Calculated properties

1. Cl6Cu2InTl in R-3, neutral He interstitial, pure-element reservoirs, 40-atom supercell: MS0 (remark: doubtful: it includes the strain energy of another functional's geometry) defect formation enthalpy ΔHf 0.07 eV
2. CuMoRh2 in I4/mmm: HSE03 average volume per atom 13.5 Å^3/atom
3. Ca6Mg2N in Fm-3m, neutral N vacancy defect, calculated in a cell of 36 atoms: rMS-RPBEl density of states within about 0.4 eV of the Fermi energy 0.788 states/eV per atom
4. Au2InLa3Mg3 in P-62m: DFT-PBEsol density of states within about 0.2 eV of the Fermi energy 0.775 states/eV per atom, Voigt–Reuss–Hill shear modulus 22.64 GPa, E_VRH 60.11 GPa, elastic tensor component C11 76.39 GPa, elastic tensor component C12 36.75 GPa, elastic tensor component C13 54.79 GPa
5. MoO12Ta4W in C2/m: r2SCAN+D3(BJ)-ATM (remark: doubtful: it includes the strain energy of another functional's geometry) ΔEf -2.51 eV per atom
6. CaAgAu3P2 in Amm2: DFT-HSE06 (remark: doubtful: it includes the strain energy of another functional's geometry) ΔEf -0.33 eV per atom
7. MgRu5Y6(0 0 1) surface in Immm, 14.4 Å thick film: r2SCAN+SOC density of states within about 0.2 eV of the Fermi energy 0.763 states/eV per atom
8. S2SeSiY4 in P2/m: DFT-HSE06 ΔEf -1.89 eV per atom